[r²SCAN+rVV10 with HSE06 band edges] 1L-BiOBr/Pb(110) (remark: this method failed a lab check: a barrier's change between two contacts, against spectra): hole barrier = 3.542 eV
[DFT (r2SCAN)] ScPd2Ga contact on In2AsP(110): interface energy = 0.15 J/m²
[r²SCAN+rVV10] ferroelectric orthorhombic ZrO2(110) grown on monoclinic Lu2WO6(001): work of separation = 3.56 J/m², shortest distance across = 1.90 Å, interface dipole = -0.14 eV
[r²SCAN+rVV10] 1L-GaTe/Ru(0001): unrelaxed work of separation = 1.395 J/m², spacing = 2.454 Å, work function of the contact = 5.139 eV, change of vacuum level on adding the sheet = -0.855 eV
[hybrid DFT (HSE06)] tetragonal AlGaAs2(100) [zincblende (110)]/tetragonal CdSnP2(110) heterojunction (remark: not checked against measurements): valence offset (film less substrate) = 0.06 eV, conduction offset (film less substrate) = 0.62 eV
[r²SCAN with HSE06 band edges] Pt2Si contact on Ga2AsSb(110) (remark: this method failed a lab check: a barrier's change between two contacts on one III–V crystal; this method failed a lab check: a barrier's change between two nitrides or other such compounds on Si or Ge): electron barrier = 0.12 eV, hole barrier = 0.29 eV
[r²SCAN+rVV10 with HSE06 band edges] zircon-type TbAsO4(100)/post-perovskite CaPtO3(010) heterojunction (remark: 4f levels left out): valence offset (film less substrate) = -4.53 eV, conduction offset (film less substrate) = -1.64 eV
[DFT (r2SCAN)] Ru2B3 contact on AlAs(110): interface energy = 1.29 J/m²
[r²SCAN+rVV10] Fm-3m YH2(111) on Pm-3n Nb3Sn(111): work of separation = 2.27 J/m², shortest distance across = 2.02 Å, contact potential = -1.30 eV
[r²SCAN+rVV10] cubic HfW2(111) grown on orthorhombic Ag2SeO4(001) (remark: this method failed a lab check: work of separation): work of separation = 5.84 J/m²
[r²SCAN+rVV10 with HSE06 band edges] monoclinic Nb2Se3(10-1)/tetragonal InGaAs2(100) [zincblende (110)] (remark: this method failed a lab check: a barrier's change between two metals on one substrate): electron barrier = 0.31 eV, hole barrier = 0.25 eV
[DFT (r2SCAN)] Pt2Ga3 contact on ZnS(110): interface energy = 1.00 J/m²
[hybrid DFT (HSE06)] cubic CuI(110)/cubic CdSe(110) heterojunction, fit 2 (remark: this method missed its lab check): valence offset (film less substrate) = 0.81 eV, conduction offset (film less substrate) = 1.97 eV
[r²SCAN+rVV10 with HSE06 band edges] cubic InSb(110)/tetragonal BaSrTi2O6(100) [perovskite (110)] heterojunction: valence offset (film less substrate) = 3.24 eV, conduction offset (film less substrate) = 0.02 eV
[DFT (r2SCAN)] crystalline Ni3Pt/ZrO2, with 7 O/nm² at the interface (remark: a learned potential made the glass; this method failed its lab check): effective work function = 5.732 eV
[r²SCAN+rVV10] fcc Co(100) grown on tetragonal WO3(001) (remark: this method failed a lab check: work of separation): work of separation = 1.13 J/m²
[r²SCAN+rVV10] cubic MgAg(111) grown on cubic ZrO2(111) (remark: this method failed a lab check: work of separation): work of separation = 0.78 J/m²
[r²SCAN+rVV10 with HSE06 band edges] monolayer TiS3 on Pd(111) (remark: the sheet didn't stay whole; this method failed a lab check: a barrier's change between two contacts, against spectra): electron barrier = 0.387 eV, hole barrier = 0.729 eV
[r²SCAN+rVV10] Ni(001) on Mo2C(101) (ζ-Fe2N structure): spacing = 1.57 Å
[r²SCAN+rVV10] cubic HfW2(111) grown on rhombohedral AlF3(0001) (remark: this method failed a lab check: work of separation): work of separation = 1.89 J/m²
[r²SCAN+rVV10] cubic SrTiO3(110) grown on tetragonal HgCdTe2(100) [zincblende (110)]: work of separation = 0.33 J/m², shortest distance across = 2.26 Å, interface dipole = -0.09 eV
[DFT (r2SCAN)] CuS contact on ZnO(0001): interface energy = 1.65 J/m²
[r²SCAN+rVV10 with HSE06 band edges] hexagonal MoTe2(0001)/zinc-blende AlSb(110) heterojunction: valence offset (film less substrate) = -0.02 eV, conduction offset (film less substrate) = -0.37 eV
[r²SCAN+rVV10] W(110) on HfSiO4(101) (zircon structure): spacing = 2.20 Å